compound, system, theory, TS Ir···C distance (bond cleavage) [Å], "absolute value of the transition-state imaginary frequency, frozen slab [1/cm]", q_Bader(ads) at the TS [e], ZPE(TS) − ZPE(reactant state) [eV]
the reaction Ir(C2H4)2(Cp)* → Ir(C2H4)(Cp)* + C2H4* on Ir(211) precovered with 1.6 (Cp) per nm², 1.82 nm² cell, rev-vdW-DF2, 2.43, 549, -0.43, -0.08